PBEsol+U predicts that the (010) surface plane of GdSi (Pnma) (5.8 Å film) has a net moment of 3.7 μB per atom.

vdW-DF2 predicts that the (112̄0) surface plane of FrScSe₂ (P6₃/mmc) (10.0 Å film) has an ionization potential of 4.1 eV.

r²SCAN-L predicts that Mg₅P₈ (C2/m) has a theoretical widest gap near the Fermi level of 0.747 eV and a theoretical gap between filled and empty levels of 0.747 eV.

DFT-HSE06 predicts that a Eu_{Ca} center in CaCuF₅ (P1̄) (1 in 4) (remark: not the ground state) has a density of states within about 0.4 eV of the Fermi level of 0.052 states/eV per atom, a spin polarisation near the Fermi level of -100 %, a net spin moment of the cell of 13 μB and a largest spin moment on one atom of 5.929 μB.

DFT (LDA) gives TiMnIrSn (F4̄3m) (remark: doubtful: the gap is so narrow that the bands may be crossed or inverted) a theoretical smallest direct gap of 0.125 eV.

DFT-r2SCAN predicts that NaLiNb₂Te₄ (C2/m) has a volume of 24 Å³ per atom.

DFT-HSE06 predicts that the (112̄0) surface plane of SnGe₄SSe₄ (R3m) (7.9 Å film) has a theoretical band gap of 1.4 eV.

rev-vdW-DF2 gives the (112̄0) surface plane of Mg₄RhPd₂Au (R3̄m) (11.1 Å film) a theoretical band gap of 0.0 eV.

PBEsol+U gives the (001) surface of BaTiO3 (C2/c) (5.9 Å film) (remark: doubtful: it includes the strain energy of another functional's geometry) a surface energy of 0.5 J/m².

DFT-r2SCAN predicts that a neutral V_{O} center in ScCu₆O₈ (Fm3̄m) (30-atom cell) has a mean outward shift of the defect site's first shell of neighbours of -0.096 Å and a largest shift of a host atom of 0.206 Å.

DFT-HSE06 predicts that the (110) surface of Rb2PtH6 (Fm-3m) (8.9 Å film) has a theoretical smallest direct gap of 5.005 eV.

DFT-HSE06 predicts that a Ta_{Sc} center (next to 2 Hf, 9 Sc and 1 Zr) in Sc₈Hf₂Zr (P1̄) (1 in 24) has a density of states within about 0.4 eV of the Fermi level of 1.049 states/eV per atom.

optB88-vdW gives the (112̄0) surface plane of SrCu (R3̄m) (8.5 Å film) (remark: doubtful: it includes the strain energy of another functional's geometry) a surface energy of 0.7 J/m².

DFT-PBEsol predicts that the (110) surface of HfZrAg2 (P4mm) (12.1 Å film) has a work function of 4.2 eV.

DFT-HSE06 gives the (101) surface plane of Hf₄SnGe (P4/mcc) (4.2 Å film) a work function of 3.8 eV.

DFT-PBEsol gives the (11-20) surface of MgCd3STe3 (R3m) (6.7 Å film) an electron affinity of 3.8 eV.

DFT-r2SCAN gives CaLaPd2P2 (C2/m) a volume of 20 Å³ per atom.

r²SCAN+D3(BJ) gives a neutral V_{Cu} center in Mg₃Y₃AuCu₂ (P31m) (27-atom cell) a density of states within about 0.4 eV of the Fermi level of 0.768 states/eV per atom.

DFT-r2SCAN gives a 2D form of Cu₂MoCl₆ (R3) (1 layer) a density of states within about 0.2 eV of the Fermi level of 0.574 states/eV per atom, a spin polarisation near the Fermi level of 99.99 % and a largest spin moment on one atom of 1.817 μB.

DFT-HSE06 predicts that a W_{Nb} center (site 5 of 7) in HfNb₇C₆Si₂ (P3m1) (3.57% W) (remark: doubtful: a reported test of magnetic order or of stability may not show what is said of it) has a density of states within about 0.4 eV of the Fermi level of 0.309 states/eV per atom.

DFT-PBEsol predicts that HfNbAu (P4/nmm) has a lowest optical phonon at the zone centre (negative if imaginary) of 67.83 cm⁻¹.

DFT-HSE06 predicts that SrAgIn₂Sn (I4mm) has a density of states within about 0.2 eV of the Fermi level of 0.178 states/eV per atom.

DFT-r2SCAN predicts that a neutral V_{O} center in SrCuTeO₆ (P312) (27-atom cell) has a mean outward shift of the defect site's first shell of neighbours of 0.171 Å and a largest shift of a host atom of 0.364 Å.

DFT-PBEsol gives Bi substituting for Rh in CsCl-type RhIn (Pm-3m) (1 in 16) a substitution energy of 3.6 eV.

WC predicts that the (110) surface of Li2NiIn (F-43m) (10.8 Å film) (remark: doubtful: it includes the strain energy of another functional's geometry) has a surface energy of 1.0 J/m².

DFT-PBEsol predicts that the (100) surface of Ti2Co (I4/mcm) (5.8 Å film) has a density of states within about 0.2 eV of the Fermi level of 1.549 states/eV per atom.

DFT-r2SCAN predicts that a neutral V_{Mg} center (site 2 of 2) in Mg₂Au (Pnma) (24-atom cell, Mg-rich) has a defect formation energy of 1.3 eV.

DFT-PBEsol predicts that the (112̄0) surface plane of NiCuSb₂ (P3̄m1) (6.1 Å film) has a surface energy of 1.0 J/m².

mBEEF predicts that the (100) surface of CaMnAsH (P4/nmm) (3.8 Å film) has a work function of 3.6 eV.

DFT-r2SCAN gives Sc₂In₃AlN₆ (P31m) a median energy of the optical transitions of 6.206 eV.

SG4 predicts that a neutral Mg_{Zn} center in Mg₂Cu₃Zn (P6₃/mmc) (36-atom cell, from the pure elements) (remark: doubtful: it includes the strain energy of another functional's geometry) has a defect formation energy of 0.6 eV.

DFT-HSE06 predicts that Al substituting for Sn (next to 3 S and 3 Te) in Pb3Sn2S2Te3 (Cm) (1 in 6) has a theoretical widest gap near the Fermi level of 0.577 eV and a theoretical gap between filled and empty levels of 0.000 eV.